Calculated properties

Experiment gives BiFeO3 (perovskite) a saturation moment per atom of 0.01 μB (in a saturating field, 5 K, weak ferromagnetism of canted antiferromagnet, epitaxial film, SQUID magnetometry). According to GGA-PBE, rhombohedral BiFeO3 in R3c (at 20 GPa) has a magnetic moment of 0.00 μB/atom. At the GGA-PBE level, SbFeO3 in R3m (-1.5% uniaxial strain along [0001]) shows a magnetic moment of 0.00 μB/atom. According to HSEsol, LiNiP2O7 in C2 (-0.8% biaxial strain in the (100) plane) has a magnetic moment of 0.09 μB/atom. According to GGA-PBE, NaFeF3 (sodium iron trifluoride) in Cmcm (spins alternating (001) planes) has a magnetic moment of 0.00 μB/atom. At the PBE+U level, Li3MnNi4O8 in C2/m shows a magnetic moment of 0.00 μB/atom. At the r²SCAN level, Sr2ScReO6 in Fm-3m (+0.75% biaxial strain in the (001) plane) (remark: doubtful) shows a magnetic moment of 0.20 μB/atom. At the rVV10 level, CoNiSn2 in Pmm2 (+2.4% uniaxial strain along [100]) shows a magnetic moment of 0.09 μB/atom. According to RPBE, MnFe3Pt2Pd2 in Pmmm has a magnetic moment of 1.70 μB/atom.